First-principles data

crystal	symmetry	functional	result
Tl2Cu2ZrTiTe6	C2/m, monoclinic	DFT-PBEsol	mean atomic volume 26.1 Å3/atom
ZrSSe/HfS2 heterobilayer	-	r²SCAN+rVV10 with HSE06 band edges	E_c(top layer) - E_c(bottom layer) -0.0775 eV